At the PBEsol level, Mg2BeHg9S6Te6 [Cm] shows an energy of mixing ΔE_mix (reference states: BeHg₃S₂Te₂ and MgHg₃S₂Te₂, both in space group R3m) of -5.412 meV/atom.